Simulation summary

Cl_S/V_S complex (vacancy on the opposite side of the layer) in free-standing monolayer 2H-MoS2 by r2SCAN+rVV10 (remark: not checked against measurements) -> binding energy (neutral defects, positive if bound) 0.60 eV
TaSi2 [No. 180], tantalum–silicon divacancy by DFT-PBEsol (remark: not checked against measurements) -> binding energy (Si vacancy and Ta vacancy, positive if bound) 0.07 eV
ZrAl [No. 63], complex of one Al atom on an Zr site and one Zr vacancy by DFT-r2SCAN (remark: not checked against measurements; its lowest form is Al vacancy plus 2 × Al on Zr's site; uses lower magnetic states in which it wasn't relaxed) -> binding energy (Al vacancy and 2 × Al on Zr's site, positive if bound) 0.90 eV
substitutional Ti–Se vacancy complex, with Ti at the Mo site, in freestanding monolayer 2H-MoSe2 by DFT-HSE06 (remark: not checked against measurements) -> binding energy (neutral defects, positive if bound) 0.39 eV
HfSi2 [No. 63], complex of one Hf atom on an Si site and one Si vacancy by RPBE (remark: not checked against measurements) -> binding energy (Si vacancy and Hf on Si's site, positive if bound) 0.02 eV
CuAl [No. 12], complex of one Cu atom on an Al site and one Al vacancy, unit cell angle β = 125° by RPBE (remark: not checked against measurements; its lowest form is Cu vacancy plus 2 × Cu on Al's site) -> binding energy (Cu vacancy and 2 × Cu on Al's site, positive if bound) -0.10 eV
vacancy of S beside a vacancy of S in free-standing monolayer PdS2 (pentagonal) by r2SCAN+rVV10 (remark: not checked against measurements) -> binding energy (neutral defects, positive if bound) -0.36 eV
Mo on W's site beside O on Se's site in free-standing monolayer 2H-WSe2 by r2SCAN+rVV10 (remark: not checked against measurements) -> binding energy (neutral defects, positive if bound) -0.06 eV
Ta on Zr's site beside an adatom of H in free-standing monolayer 1T-ZrS2 by DFT-HSE06 (remark: not checked against measurements) -> binding energy (neutral defects, positive if bound) 0.39 eV
Pt2Si [No. 139], complex of one Pt atom on an Si site and one Si vacancy by DFT-PBEsol (remark: not checked against measurements) -> binding energy (Si vacancy and Pt on Si's site, positive if bound) -0.15 eV
Al3Zr [No. 221], aluminum–zirconium divacancy by RPBE (remark: not checked against measurements) -> binding energy (Al vacancy and Zr vacancy, positive if bound) -0.03 eV
substitutional Nb–S vacancy complex, with Nb at the W site, in freestanding monolayer 2H-WS2 by rev-vdW-DF2 (remark: not checked against measurements) -> binding energy (neutral defects, positive if bound) 0.06 eV